DFT-LDA gives Sn4GeSi3 (space group P3m1) (remark: doubtful: it includes the strain energy of another functional's geometry) a formation energy of 0.2 eV per atom.
r²SCAN predicts that monoclinic tungsten molybdenum tantalum oxide (WMo$_{2}$TaO$_{8}$) (space group #10) has a formation energy of -2.2 eV per atom.